Calculations on a neutral Ir vacancy in Ir3Si7 (space group Im-3m) (40-atom cell, Ir-rich) with GGA-PBEsol yield an E$_{f}$ of 4.7 eV.